Calculated properties

thermal ALD of Mo on Mo(321) from MoOCl4, then B2H6, doses: 10 Pa for 2 s then 100 Pa for 10 s, with 5 s purges | a mean-field microkinetic model on optB88-vdW//rev-vdW-DF2 (worse than guessing on published processes) (remark: this model missed its lab check; every site acts as a step edge in the model; saturation is unsure, as dense layers rebuild the surface; no growth of Mo, with solid B favoured; that may be false, as this functional puts deposition too far uphill) | net Mo growth per cycle (300 °C) 0.00 atoms/nm²
thermal ALD of Mo5Si3 on Si-terminated Mo5Si3(110) from MoH2Cp2, then SiCl4, then H2, doses: 10 Pa for 2 s then 100 Pa for 10 s then 100 Pa for 10 s, with 5 s purges | a mean-field microkinetic model on rev-vdW-DF2 (worse than guessing on published processes) (remark: this model missed its lab check; the model has no sink for the precursor's carbon, so any that stays limits growth; some by-products' volatility is assumed; no growth of Mo5Si3, with solid MoC favoured; that may be false, as this functional puts deposition too far uphill) | net Mo growth per cycle (300 °C) 0.00 atoms/nm² | net Si growth per cycle (300 °C) 0.0068 atoms/nm²
MoOCl4/SiHCl3/H2 thermal ALD of MoSi2 on Si-terminated hexagonal MoSi2(10-11), doses: 10 Pa for 2 s then 100 Pa for 10 s then 100 Pa for 10 s, with 5 s purges | a mean-field microkinetic model on r²SCAN+rVV10//rev-vdW-DF2 (worse than guessing on published processes) (remark: this model missed its lab check; some by-products' volatility is assumed; saturation is unsure, as dense layers rebuild the surface; etching, with solid MoCl2 favoured; that may be false, as this functional puts deposition too far uphill; not yet steady) | net Mo growth per cycle (200 °C) -0.17 atoms/nm² | net Si growth per cycle (200 °C) -0.35 atoms/nm²